Q: What does rev-vdW-DF2 give for Ge$_2$In$_2$O$_5$ [#164]?
A: The directionally averaged hole effective mass (harmonic mean) is 1.194 m_e.

Q: What does PBE give for BaSr$_2$Ti$_3$O$_9$ [#164]?
A: The directionally averaged hole effective mass (harmonic mean) is 1.177 m_e.